SiCl2 adsorbed on α-quartz SiO2(0001) with 9.7 geminal silanols per nm² (coverage 0.70 per nm², intact) was studied in HSE06-D3//r2SCAN+rVV10 (remark: the same calculation in r2SCAN+rVV10 missed its lab check), where its binding energy to the surface (negative if bound) equals -0.85 eV.
AlMe2Cl adsorbed on amorphous Al2O3 with 7.2 OH per nm² (coverage 0.90 per nm², intact) was studied in RPA+rSE@PBEsol//r2SCAN+rVV10 (remark: not checked against measurements; one small patch, and a learned potential made the glass; counts from the monomer, though the vapour can be largely dimers; the surface is metastable, as it has a lower form; a bond of the surface opens), where its binding energy to the surface (negative if bound) equals -2.13 eV.
Within r2SCAN+rVV10, H2O2 adsorbed on bare Si(100), with buckled dimers (p(2×2)) (coverage 0.85 per nm², intact) (remark: this method missed its lab check; at best metastable, as a reacted form is lower in r2SCAN+rVV10) is found to have a binding energy to the surface (negative if bound) of -1.05 eV.
HfCp2Me2 adsorbed on amorphous HfO2 with 6.7 OH per nm² (coverage 0.84 per nm², intact) was studied in RPBE-D3//r2SCAN+rVV10 (remark: not checked against measurements; one small patch, and a learned potential made the glass), where its binding energy to the surface (negative if bound) equals -1.25 eV.